DFT results

In4N2PAs [I-4, #82] by DFT (r2SCAN) -> volume per atom 20.6 Å³ per atom
Li2BaCaSb2 [P-3m1, #164] by DFT-PBEsol -> wavenumber of the lowest-lying optical phonon at the Brillouin zone centre (negative if imaginary) 71.88 1/cm, mean κ_lat (T = 300 K) 2.067 W m-1 K-1, κ_L (⊥ c, 300 K) 2.344 W m-1 K-1, c-axis component of the lattice thermal conductivity tensor at room temperature 1.512 W m-1 K-1, directionally averaged lattice thermal conductivity at room temperature without isotope scattering 2.089 W m-1 K-1
AlGa3P2N2 [I4/mmm, #139] by GAM -> electronic DOS in a window of about ±0.4 eV centered on the Fermi energy 0.357 states/eV per atom
Fe2P2O7 [C2/m] by PBEsol+U (remark: doubtful: the run may have ended in a false, metastable or unconverged electronic or spin state) -> calculated band gap 0.41 eV
LaInSi2 [P-3m1] by PET-OMAD-S (machine-learned potential) (remark: without LO-TO splitting) -> maximum zone-center phonon frequency (no LO-TO splitting) 303 1/cm
B3N2Sb [P3m1, #156] by MACE-MPA-0 (machine-learned potential) (remark: without LO-TO splitting) -> maximum zone-center phonon frequency (no LO-TO splitting) 931 1/cm
HfIn2Ga [I-4m2], on the lattice of HfIn2Al by hybrid DFT (HSE06) -> calculated band gap 0.00 eV
TaNbRh2Pt2Zn2 [C222] by AM05 -> calculated band gap 0.00 eV
B3NP2 [Imm2, #44] by PET-OMAD-S (machine-learned potential) -> volume per atom 9.5 Å³ per atom
ScNb2Mn3 [P4/mmm, #123] by DFT (r2SCAN) (remark: doubtful: the run may have ended in a false, metastable or unconverged electronic or spin state; without LO-TO splitting) -> maximum zone-center phonon frequency (no LO-TO splitting) 269 1/cm
NaCaHgSb [F-43m] by HSEsol -> calculated band gap 0.64 eV
Ba3W2O9 [R-3m, #166] by SOGGA -> heat of formation -2.73 eV per atom